t-HfO2 (101) slab in vacuum (P42/nmc, 6 cation layers), indexed on a 3.6 × 3.6 × 5.2 Å cell, with 2 H2O taken up on each face, doped with 1 La for Hf and 1 interstitial H per 45 Å² cell, dopants in the middle layers by r2SCAN+rVV10 (remark: not checked against measurements) => solution energy (taking up hexagonal La2O3 and H2O and giving off monoclinic HfO2) 0.001 eV per La
cubic Dy2O3 (Ia-3, cubic), Ag_i by HSE06 => distance from the Ag atom to its nearest neighbour, O (charge +3) 2.21 Å, distance from the Ag atom to its nearest neighbour, O (charge +2) 2.21 Å, distance from the Ag atom to its nearest neighbour, O (charge +1) 2.36 Å
amorphous Ga2O3, O atom (bonded to 3 Ga at 1.82 to 1.99 Å) (the higher in coupling of 2 such), defect-free, quenched sample 8 by r2SCAN (remark: such values missed their lab check; a learned potential made the glass) => quadrupole coupling C_Q of ¹⁷O 5.77 MHz, field-gradient asymmetry η 0.19
PdSi (Pnma), free-standing 0.87 nm diameter [010] nanowire, 14 atoms per repeat, as Pd7Si7 by RPBE on rescaled r2SCAN geometries (remark: this method missed its lab check on elements' work functions) => work function 4.44 eV
bare monoclinic ZrO2(-111), ordered monolayer of the thiol C11H25NS (R-SH → RS* + H*, R = 11-aminoundecyl, H* on a surface anion) by rev-vdW-DF2 (remark: this kind of calculation missed its lab check; at one density or more, protons moved, so the layer isn't quite the equation's product) => packing density with the lowest energy per molecule (out of 2.25 and 4.51) 2.25 molecules/nm²
polar orthorhombic (Pca21) ZrO2 with La on 12.5% of the cation sites and Mo on 6.25% of the cation sites, stress-free, one quasi-random Zr26La4Mo2O64 cell by r2SCAN+rVV10 => volume per cation site 35.53 Å³, mean polar displacement of the anions from their fluorite sites 0.248 Å
Rh_6 cluster on α-cristobalite SiO2(101) (2.4 OSiMe3/nm², 2.4 OH/nm²), unreacted with the surface by HSE06+D3(BJ)//r2SCAN+rVV10 (remark: the same calculation in r2SCAN+rVV10 missed its lab check; may include a change of the surface itself; an atom lies within the surface; rests on an intact structure that is metastable against reacting with the surface; the flat form isn't level) => energy of the heaped or upright form less the flat-lying form -2.20 eV
F/h-BN (one atom on a free-standing monolayer with a single N vacancy), the relaxed defect's two sides differ, and one is called the upper by RPBE-D3(0) on r2SCAN+rVV10 geometries (remark: r2SCAN+rVV10 missed the one such barrier measured; partly strain, at r2SCAN+rVV10's lattice constant) => energy relative to the free atom (at the transition state for passing through) -2.51 eV, energy relative to ½ F2 (at the transition state for passing through) -1.54 eV, energy relative to an adatom on the pristine sheet (at the transition state for passing through) -0.72 eV
non-crystalline In-Zn oxide of metal composition In:Zn = 1:5, H atom (neighbours Zn at 1.76 Å (which has 3 O), Zn at 1.78 Å (3 O), Zn at 1.97 Å (3 O); nearest O at 2.75 and 2.84 Å) at an O vacancy holding one H (charge +1; as H on metal; the missing O was bonded to 4 Zn; nearest metals Zn at 1.9 Å, Zn at 2.0 Å, Zn at 2.0 Å, Zn at 2.6 Å and In at 3.0 Å) by HSE06 on r2SCAN geometries (remark: such values missed their lab check, which had only other elements; a learned potential made the glass) => quadrupole coupling C_Q of ²H 0.038 MHz, field-gradient asymmetry η 0.55
Al2O3 layer on the (0001) surface of Al0.25Ga0.75N, O vacancy (charge 0; 2.7 Å into the amorphous Al2O3 from the interface at the Ga face (0001) of Al0.25Ga0.75N; nearest its centre are Al at 1.5 Å, Al at 1.7 Å and Al at 1.9 Å) in a stack by PBEsol on HSE06 geometries (remark: atoms' shifts narrowly missed their lab check; one small model of the interface; the glass has partly ordered; atoms move off their sites) => initial-state Al 2p binding-energy shift caused by the defect (one atom 1.5 Å from the defect's centre) -0.13 eV, initial-state Al 2p binding-energy shift caused by the defect (one atom 1.7 Å from the defect's centre) -1.17 eV, initial-state Al 2p binding-energy shift caused by the defect (one atom 1.9 Å from the defect's centre) 0.35 eV, initial-state O 1s binding-energy shift caused by the defect (one atom 1.9 Å from the defect's centre) 0.87 eV, initial-state O 1s binding-energy shift caused by the defect (one atom 2.2 Å from the defect's centre) 0.65 eV, initial-state O 1s binding-energy shift caused by the defect (one atom 2.3 Å from the defect's centre) 0.44 eV
interstitial O near the Al2O3/As-terminated In0.5Ga0.5As(001) interface, 0.2 Å into the In0.5Ga0.5As from interface 1, the upper As-terminated (001) face of In0.5Ga0.5As against Al2O3, bonded to 1 Al + 1 As at charge +2, bonded to 1 Al + 1 As at charge 0 by r2SCAN (remark: one site in one model; shallow levels aren't counted; includes a wider rearrangement of the stack) => stable charge across the gap of In0.5Ga0.5As 0.00 e
amorphous In-Ga-Zn oxide (In:Ga:Zn = 1:2:1), O atom (bonded to 2 Ga and 1 Zn; 3.94 Å from the defect) at an O vacancy holding two H (charge +2; as one H on metal and a hydroxyl; the missing O was bonded to 2 Ga and 1 Zn; nearest metals Ga at 1.6 Å, Zn at 2.7 Å, Ga at 2.8 Å, Ga at 2.8 Å and Ga at 3.1 Å) by LAK on r2SCAN geometries (remark: such values missed their lab check; a learned potential made the glass) => quadrupole coupling C_Q of ¹⁷O 4.03 MHz
HfO2(-111) (monoclinic, hydroxylated, 2.3 terminal OH nm⁻² + 2.3 bridging OH nm⁻²), F atom (bonded to Ta, and to Hf of the surface; F-Ta 2.19 Å, F-surface Hf 2.10 Å) of intact adsorbed TaF5, coverage 0.76 per nm² by r2SCAN on r2SCAN+rVV10 geometries (remark: partly dissociated, with a bond stretched by over 18%; a bond of the surface opens) => Bader charge of F (ground state) -0.75 e, Bader charge of F (with the core hole, counting its charge) -0.02 e, adsorbate's gain of Bader electrons with the core hole (which overstates the charge transfer) 0.24
a-In–Ga–Zn–O with cation ratio In:Ga:Zn = 10:1:1, O atom (bonded to 3 In and 1 Ga; 2.77 Å from the defect) at an O vacancy holding one H (charge -1; as H on metal; the missing O was bonded to 4 In; nearest metals In at 2.0 Å, In at 2.5 Å, In at 2.5 Å, Ga at 2.7 Å and In at 3.2 Å) by r2SCAN (remark: not checked against measurements; a learned potential made the glass; it may ionize in a larger cell; metals trap two of the electrons, and in HSE06 such forms are almost never as stable as charge +1; includes a lasting rearrangement of the glass; without the cell's charged background, about 0.2 eV higher per unit of positive charge; with the core hole its sign may differ) => initial-state O 1s binding-energy shift (relative to its element's mean in the defect-free film) -0.32 eV, initial-state O 1s binding-energy shift (relative to the same atom without the defect) -0.26 eV
zinc blende AlAs (F-43m, cubic), V_As–C_As, charge +2, Cs symmetry, local vibrational mode: the highest of 8, mainly a stretch of Al-C by HSE06 at r2SCAN's lattice (remark: the structure may be metastable in r2SCAN) => harmonic wavenumber (64-site cell, one k-point) 712 cm-1
bare bixbyite Y2O3(111) surface, reaction Y* + 3 HCl(g) + 2 CH3CN(g) → Y vacancy holding 3 H + YCl3(CH3CN)2(g) at a top Y atom (originally bonded to 5 O), 1.94 nm² cell by RPBE//r2SCAN+rVV10 (remark: not checked against measurements) => overall reaction energy per atom removed -2.37 eV
a-In–Ga–Zn–O with cation ratio In:Ga:Zn = 1:1:2, Zn atom (bonded to 3 O; to 4 O without the defect; 2.26 Å from the defect) at an O vacancy (charge 0; the missing O was bonded to 1 Ga and 3 Zn; nearest metals Ga at 1.4 Å, Zn at 1.7 Å, Zn at 1.7 Å, Zn at 2.3 Å and Zn at 3.3 Å) by r2SCAN (remark: such values missed their lab check; a learned potential made the glass) => quadrupole coupling C_Q of ⁶⁷Zn 44.1 MHz, field-gradient asymmetry η 0.56
wurtzite GaN (P63mc), Be on Ga's site next to P on N's site, charge +1, C1 symmetry, atom: the defect's Be, with 3 N and 1 P as neighbours by r2SCAN => single-atom (Einstein) wavenumber (stiffest axis, with all other atoms held) 708 cm-1, single-atom (Einstein) wavenumber (middle axis, with all other atoms held) 702 cm-1, single-atom (Einstein) wavenumber (softest axis, with all other atoms held) 482 cm-1
wurtzite ZnO (P63mc), N on O's site next to a vacancy of Zn, net spin 2 μB at charge -1 and 1 μB at charge -2 by r2SCAN (remark: one charge is never the lowest (negative U); such values missed their lab check) => relaxation energy (charge -1, from the geometry of charge -2) 0.32 eV, Huang Rhys factor (charge -1, from the geometry of charge -2) 8.2, effective phonon energy (charge -1, along the -1/-2 configuration coordinate) 21 meV, relaxation energy (charge -2, from the geometry of charge -1) 0.39 eV, Huang Rhys factor (charge -2, from the geometry of charge -1) 9.7, effective phonon energy (charge -2, along the -1/-2 configuration coordinate) 27 meV
substitutional S at a top-layer Ru site of Al/Ru-terminated RuAl(110), S relaxes off the site by RPBE on rescaled rev-vdW-DF2 geometries (remark: the same calculation in rev-vdW-DF2 missed its lab check on pure metals; metastable, as the impurity lies lower away from the site) => substitution energy (S taken from gaseous H2S minus H2, Ru returned to solid Ru) -0.66 eV, segregation energy (from the like site 4.2 Å deep, negative if this site is favored) -2.52 eV
a-In–Ga–Zn–O with cation ratio In:Ga:Zn = 2:1:1, O atom (neighbours Ga at 1.84 Å (which has 5 O), Zn at 1.87 Å (4 O), Zn at 1.89 Å (4 O)), defect-free, quenched sample 6, 1 eV broadening, energy scale calibrated to ZnO's measured peak by LAK with a full core hole on r2SCAN geometries (remark: not checked against measurements; a learned potential made the glass) => peak cross-section of the O K-edge absorption (1st of 3 peaks) 1.21 Mb, peak cross-section of the O K-edge absorption (2nd of 3 peaks) 0.83 Mb, peak cross-section of the O K-edge absorption (3rd of 3 peaks) 0.53 Mb
a-In–Ga–Zn–O with cation ratio In:Ga:Zn = 2:3:1, O atom (bonded to 2 Ga; 3.66 Å from the defect) at interstitial H (charge -1; as H on metal; nearest metals Zn at 1.6 Å, Ga at 1.7 Å, Ga at 3.2 Å, Ga at 3.5 Å and Zn at 3.6 Å) by LAK on r2SCAN geometries (remark: such values missed their lab check; a learned potential made the glass; usually not the lowest form at this charge) => quadrupole coupling C_Q of ¹⁷O 4.61 MHz
cubic GaAl3P4 (P-43m, cubic), Fe_Al, an ordered alloy by r2SCAN with HSE06 band edges (remark: this method missed its lab check on levels) => zero phonon line (hole capture at charge -1) 1.36 eV, relaxation energy (hole capture at charge -1) 0.10 eV, emission width at 300 K (hole capture at charge -1) 0.17 eV
antiparallel MgBr2/GaSe heterobilayer with AbbA CbA stacking (MgBr2 on top), sites lettered from the bottom, anions in capitals, strained to a common lattice by LDA (remark: not checked against measurements) => calculated band gap 1.99 eV